Calculated properties

TiNiSb (F4̄3m, #216)
functional: r2SCAN
heat of formation: -0.55 eV/atom